Crystal; Symmetry; System; Theory; Result
CaRuPd2Ga4; R-3m; neutral calcium vacancy, 32-atom supercell, elemental reference states; r2SCAN meta-GGA; defect formation enthalpy ΔH_f 3.14 eV
Nb2GaC MAX phase; P63/mmc; Ti substituting for Nb, 1 in 16; HSE06 hybrid DFT; N(E) within ~0.4 eV of E_F 0.317 states/eV per atom